r²SCAN+rVV10 gives tetragonal Cs5AsP4Se12 (space group P4_2/m) an E_hull of 0.0 meV per atom, a cohesive energy (E_coh) of 3.20 eV per atom and a density of 4.16 g/cc.